Simulation summary

r2SCAN gives a (001)-oriented surface of YCoC (yttrium cobalt carbide) [P4_2/mmc, #131] a specific surface energy of 2.16 J/m2.
PBEsol predicts that a (111)-oriented surface of LiSrO (lithium strontium oxide) [P4/nmm, #129] has a specific surface energy of 0.51 J/m2.